According to r2SCAN, a N-site vacancy complexed with B-site C in hexagonal BN (using measured cell parameters, net charge 0) (remark: such values missed their lab check, which had only other elements) has an initial-state B 1s BE shift vs. pristine bulk (one atom at 1.9 Å from the defect center, lower-valued of 2 distinct environments there) of 0.36 eV, a B 1s BE shift vs. defect-free bulk in the initial-state approximation (single atom 1.9 Å from the defect centre, higher-valued of 2 environments at this distance) of 0.44 eV, a B 1s ΔBE (initial state, defective minus perfect crystal, 2-atom average at 2.5 Å from the defect center) of 0.33 eV, a B 1s binding energy shift relative to defect-free bulk in the initial-state approximation (single atom 3.1 Å from the defect centre) of 0.18 eV, a B 1s binding energy shift relative to defect-free bulk in the initial-state approximation (single atom 3.2 Å from the defect centre) of 0.17 eV and a B 1s binding energy shift relative to defect-free bulk in the initial-state approximation (single atom 3.8 Å from the defect centre) of -0.41 eV.